[PBEsol on HSE06 geometries] HfZrO4 (Pc), La on Hf's site next to Y on Hf's site, polar orthorhombic phase, Hf and Zr in alternate (001) planes, charge -1, spin 1/2, about C1 symmetry, nucleus: La with 8 O at 2.29 to 2.98 Å, part of the defect, 2.29 Å from the atom with the most spin (remark: this charge is never the stable one; the isotropic part lacks core polarization): ¹³⁹La isotropic hyperfine coupling constant = 83.3 MHz, lanthanum-139 axial hyperfine parameter b (with A∥ = a + 2b) = 57.3 MHz
[rev-vdW-DF2//r2SCAN+rVV10] hydroxylated α-Al2O3(0001), with 5.1 terminal OH and 5.1 bridging OH per nm², reaction O-H* + AlCl3 → O-AlCl2* + HCl (first ligand exchange), computational cell spanning 1.37 nm^2 (remark: not checked against measurements; includes a rearrangement of the surface; other bonds change too): reactant adsorption energy (negative if bound) = -2.55 eV
[HSE] InGaZnO4 (P2/m), W on In's site, Ga and Zn ordered in rows, charge +1, spin 1, on the In site with 6 O at a mean 2.19 Å, about C2h symmetry, nucleus: In with 6 O at 2.14 to 2.24 Å, 3.33 Å from the atom with the most spin, mean of 4 alike (remark: sensitive to the k-mesh): ¹¹⁵In nuclear quadrupole coupling constant = 154 MHz, asymmetry of the EFG tensor = 0.62, spin density integrated over the atom's Voronoi cell = 0.018 electrons, N_s↑ − N_s↓ in the atom's PAW sphere = 0.016 electrons, local p-channel spin population (PAW-sphere projection) = 0.005 electrons, d-orbital spin population in the atom's PAW sphere = 0.001 electrons
[r²SCAN] ZB GaAs, pair made of antisite As on the Ga sublattice and Be substituting for Ga, ground-state structure at each charge state q: (0/-) defect level above the top of the valence band = 0.80 eV, linear pressure coefficient of ε(0/-1) − E_VBM = 21 meV/GPa, pressure coefficient of E_C − ε(0/-1) = 89 meV/GPa